* CsRb5Bi2 [P3m1]: r2SCAN+rVV10 hole mass (in the ab plane) 2.4 m_e, hole mass (along c) 3.2 m_e
* MgZr₃C [No. 63]: DFT (r2SCAN) interband ε2 (3 eV) 12, interband ε2 (5 eV) 7.0
* Y4GaSnO [Cmcm]: DFT (r2SCAN) mean Bader basin volume (Y) 17.9 Å³, mean Bader basin volume (Ga) 39.8 Å³, mean Bader basin volume (Sn) 44.5 Å³, mean Bader basin volume (O) 13.2 Å³
* C₃H₃F₃N₄ [No. 14]: r2SCAN+rVV10 mean electron effective mass 5.00 electron masses